ScZrZn (Cmcm) / r²SCAN / formation energy: -0.2 eV per atom
MgAg4Zn8 (Pmm2) / r²SCAN / formation energy: 0.0 eV per atom